First-principles data

Compound & Space group & System & measured & Theory & Result \\
\hline
ScPtAs & F$\bar{4}$3m & - & - & PET-OMAD-S (machine-learned potential) & Voigt–Reuss–Hill shear modulus 45.57 GPa; Hill Young's modulus E$_{H}$ 121.5 GPa; c$_{11}$ 160.4 GPa; c$_{12}$ 101.2 GPa; c$_{44}$ 60.90 GPa; polycrystalline Poisson's ratio ν (Hill average) 0.333 \\
SrS3 & Pc & - & - & PET-MAD-S 1.6 (machine-learned potential) & Voigt–Reuss–Hill shear modulus 12.81 GPa; Hill Young's modulus E$_{H}$ 34.23 GPa; maximum phonon frequency at Γ (simulation cell) 473.4 cm^-1; polycrystalline Poisson's ratio ν (Hill average) 0.336; v$_{L}$ (polycrystal) 4.140 km/s; isotropic aggregate V$_{S}$ 2.058 km/s \\
Ga$_{3}$Sb$_{3}$Te$_{4}$Se$_{2}$ & P$\bar{1}$ & - & - & PET-OMAD-S (machine-learned potential) & Voigt–Reuss–Hill shear modulus 21.52 GPa; Hill Young's modulus E$_{H}$ 55.92 GPa; polycrystalline Poisson's ratio ν (Hill average) 0.299; v$_{L}$ (polycrystal) 3.407 km/s; isotropic aggregate V$_{S}$ 1.824 km/s; Θ$_{D}$ (elastic) 203.2 K \\
InSnCrF$_{6}$ & P3 & - & - & rVV10 & Voigt–Reuss–Hill shear modulus 11.98 GPa; Hill Young's modulus E$_{H}$ 30.55 GPa; c$_{11}$ 57.22 GPa; c$_{12}$ 33.63 GPa; c$_{13}$ 12.40 GPa; c$_{33}$ 18.42 GPa \\
Nb$_{3}$Ru$_{4}$Ag & I4/mmm & - & - & SevenNet-0 (machine-learned potential) & Voigt–Reuss–Hill shear modulus 29.01 GPa; Hill Young's modulus E$_{H}$ 82.79 GPa; c$_{11}$ 237.3 GPa; c$_{12}$ 154.5 GPa; c$_{13}$ 174.4 GPa; c$_{33}$ 218.6 GPa \\
HfNi$_{2}$As$_{2}$ & P$\bar{3}$m1 & - & - & PET-OMat-S (machine-learned potential) & Voigt–Reuss–Hill shear modulus 17.41 GPa; Hill Young's modulus E$_{H}$ 50.11 GPa; c$_{11}$ 218.6 GPa; c$_{12}$ 112.5 GPa; c$_{13}$ 97.71 GPa; c$_{33}$ 194.3 GPa \\
Rb$_{2}$CdO$_{2}$ & I4/mmm & - & - & PET-OMat-S (machine-learned potential) & Voigt–Reuss–Hill shear modulus 11.50 GPa; Hill Young's modulus E$_{H}$ 29.66 GPa; c$_{11}$ 32.83 GPa; c$_{12}$ 11.04 GPa; c$_{13}$ 18.07 GPa; c$_{33}$ 67.95 GPa \\
ZrVSn & I4/mmm & - & - & PET-OMat-S (machine-learned potential) & Voigt–Reuss–Hill shear modulus 51.57 GPa; Hill Young's modulus E$_{H}$ 135.0 GPa; c$_{11}$ 143.8 GPa; c$_{12}$ 107.2 GPa; c$_{13}$ 90.88 GPa; c$_{33}$ 197.7 GPa \\
CaLuSeS & R3m & - & - & PET-MAD-S 1.6 (machine-learned potential) & Voigt–Reuss–Hill shear modulus 43.29 GPa; Hill Young's modulus E$_{H}$ 108.8 GPa; c$_{11}$ 124.1 GPa; c$_{12}$ 38.20 GPa; c$_{13}$ 56.34 GPa; c$_{33}$ 122.9 GPa \\
NaCdP & P6$_{3}$/mmc & - & - & PET-OMAD-S (machine-learned potential) & Voigt–Reuss–Hill shear modulus 18.54 GPa; Hill Young's modulus E$_{H}$ 46.65 GPa; c$_{11}$ 113.4 GPa; c$_{12}$ 56.24 GPa; c$_{13}$ 17.94 GPa; c$_{33}$ 16.85 GPa \\
K$_{3}$H$_{2}$F & I4/mmm & - & - & SevenNet-0 (machine-learned potential) & Voigt–Reuss–Hill shear modulus 11.39 GPa; Hill Young's modulus E$_{H}$ 29.51 GPa; c$_{11}$ 40.10 GPa; c$_{12}$ 20.63 GPa; c$_{13}$ 13.49 GPa; c$_{33}$ 40.95 GPa \\
MgCdO$_{2}$ & R3m & - & - & DFT (PBEsol) & Voigt–Reuss–Hill shear modulus 28.24 GPa; Hill Young's modulus E$_{H}$ 77.91 GPa; energy difference ΔE with respect to the R$\bar{3}$m phase 83.36 meV per atom; polycrystalline Poisson's ratio ν (Hill average) 0.379; v$_{L}$ (polycrystal) 5.372 km/s \\
MgZnTiSnO6 & R3 & - & - & rigid-ion Morse (force field) & Voigt–Reuss–Hill shear modulus 68.45 GPa; Hill Young's modulus E$_{H}$ 178.7 GPa; c$_{11}$ 306.3 GPa; c$_{12}$ 120.6 GPa; c$_{13}$ 76.75 GPa; c$_{33}$ 238.8 GPa \\
GeSi$_{3}$ & P$\bar{3}$m1 & - & - & PET-OMAD-S (machine-learned potential) & Voigt–Reuss–Hill shear modulus 47.97 GPa; Hill Young's modulus E$_{H}$ 120.6 GPa; c$_{11}$ 150.2 GPa; c$_{12}$ 55.26 GPa; c$_{13}$ 38.06 GPa; c$_{33}$ 181.4 GPa \\
Ba$_{2}$PdAgC & P4/mmm & - & - & MACE-MPA-0 (machine-learned potential) & Voigt–Reuss–Hill shear modulus 17.58 GPa; Hill Young's modulus E$_{H}$ 46.12 GPa; c$_{11}$ 70.12 GPa; c$_{12}$ 10.05 GPa; c$_{13}$ 21.53 GPa; c$_{33}$ 148.0 GPa \\
GaAl$_{5}$P$_{3}$Bi$_{3}$ & Pmm2 & - & - & PET-OMAD-S (machine-learned potential) & Voigt–Reuss–Hill shear modulus 24.02 GPa; Hill Young's modulus E$_{H}$ 63.17 GPa; polycrystalline Poisson's ratio ν (Hill average) 0.315; v$_{L}$ (polycrystal) 4.191 km/s; isotropic aggregate V$_{S}$ 2.179 km/s; Θ$_{D}$ (elastic) 247.4 K \\
cubic BaF2 & Fm-3m & started as C2/m & shear modulus = 25.2 GPa, Young's modulus = 65.6 GPa (295 K, Hill average of single-crystal elastic constants), C11 = 89.1 GPa (300 K), C12 = 41.2 GPa (single crystal, 300 K), C44 = 25.68 GPa (single crystal, 298 K) & PET-OMAD-S (machine-learned potential) & Voigt–Reuss–Hill shear modulus 22.10 GPa; Hill Young's modulus E$_{H}$ 59.43 GPa; c$_{11}$ 91.77 GPa; c$_{12}$ 49.82 GPa; c$_{44}$ 22.88 GPa; energy relative to the fluorite phase 0.000 meV per atom \\
CsRbP$_{2}$F$_{8}$ & C2 & - & - & r2SCAN meta-GGA & Voigt–Reuss–Hill shear modulus 4.68 GPa; Hill Young's modulus E$_{H}$ 12.71 GPa; polycrystalline Poisson's ratio ν (Hill average) 0.359; v$_{L}$ (polycrystal) 2.632 km/s; isotropic aggregate V$_{S}$ 1.235 km/s \\
Hf$_{2}$MoRu & P4/mmm & - & - & PET-OMAD-S (machine-learned potential) & Voigt–Reuss–Hill shear modulus 52.29 GPa; Hill Young's modulus E$_{H}$ 141.9 GPa; c$_{11}$ 227.0 GPa; c$_{12}$ 145.3 GPa; c$_{13}$ 120.4 GPa; c$_{33}$ 257.8 GPa \\
VWTiRu & F$\bar{4}$3m & - & - & PET-OMAD-S (machine-learned potential) & Voigt–Reuss–Hill shear modulus 84.58 GPa; Hill Young's modulus E$_{H}$ 225.5 GPa; c$_{11}$ 355.8 GPa; c$_{12}$ 159.8 GPa; c$_{44}$ 76.65 GPa; polycrystalline Poisson's ratio ν (Hill average) 0.333 \\
NbMoSiGe & Pmm2 & - & - & PET-OMAD-S (machine-learned potential) & Voigt–Reuss–Hill shear modulus 49.12 GPa; Hill Young's modulus E$_{H}$ 134.5 GPa; polycrystalline Poisson's ratio ν (Hill average) 0.369; v$_{L}$ (polycrystal) 5.570 km/s; isotropic aggregate V$_{S}$ 2.537 km/s; Θ$_{D}$ (elastic) 339.6 K \\
RbCs5P2 & P3m1 & - & - & PET-OMat-S (machine-learned potential) & Voigt–Reuss–Hill shear modulus 2.55 GPa; Hill Young's modulus E$_{H}$ 7.05 GPa; c$_{11}$ 12.55 GPa; c$_{12}$ 10.98 GPa; c$_{13}$ 4.36 GPa; c$_{33}$ 25.49 GPa \\
TiVMoCo & F-43m & - & - & MACE-MPA-0 (machine-learned potential) & Voigt–Reuss–Hill shear modulus 72.97 GPa; Hill Young's modulus E$_{H}$ 194.5 GPa; c$_{11}$ 321.3 GPa; c$_{12}$ 130.3 GPa; c$_{44}$ 60.89 GPa; polycrystalline Poisson's ratio ν (Hill average) 0.333 \\
ScNi2Si & P63/mmc & - & - & PET-OMat-S (machine-learned potential) & Voigt–Reuss–Hill shear modulus 65.60 GPa; Hill Young's modulus E$_{H}$ 169.9 GPa; c$_{11}$ 264.3 GPa; c$_{12}$ 120.2 GPa; c$_{13}$ 82.02 GPa; c$_{33}$ 181.2 GPa \\